formula	case	method	remark	C_Q(¹⁷O) [MHz]
low-density non-crystalline InGaZnO4 (mass density 5.53 g/cm³)	O atom (bonded to 1 Ga and 2 Zn; 2.56 Å from the defect) at an O vacancy (charge +2; the missing O was bonded to 1 Ga and 2 Zn; nearest metals Zn at 2.2 Å, Ga at 2.3 Å, Zn at 2.5 Å, Zn at 3.1 Å and Ga at 3.7 Å)	LAK on r2SCAN geometries	such values missed their lab check; a learned potential made the glass	4.26